First-principles data

We ran DFT (r2SCAN) on rhombohedral VMnF6 (R-3) (remark: not the ground state; doubtful: the run may have ended in a false, metastable or unconverged electronic or spin state; without LO-TO splitting) and found that its top zone-centre optical mode is 600 cm^-1.